Simulation summary

free-standing ZrO<sub>2</sub> slab (parent phase: non-polar orthorhombic Pbcn, orientation: (100), cation layers: 6), indexed on a 5.0 × 5.6 × 5.2 Å cell, with 1 H2O taken up on each face per 29 Å² cell by LDA on r2SCAN+rVV10 geometries (remark: not checked against measurements; the Pbcn crystal isn't quite a minimum) → ΔE vs. bulk m-phase (P21/c) and free H<sub>2</sub>O at 0 K 427.5 meV per cation
unsupported 4-cation-layer (100) slab cleaved from ferroelectric o-HfO<sub>2</sub> (Pca21), polar axis c, with 2 H2O taken up on each face per 25 Å² cell by PBEsol on r2SCAN+rVV10 geometries (remark: not checked against measurements) → ΔE vs. bulk m-phase (P21/c) and free H<sub>2</sub>O at 0 K 17.0 meV per cation, relative energy of the parent bulk polymorph, referenced to bulk monoclinic P21/c 60.0 meV per cation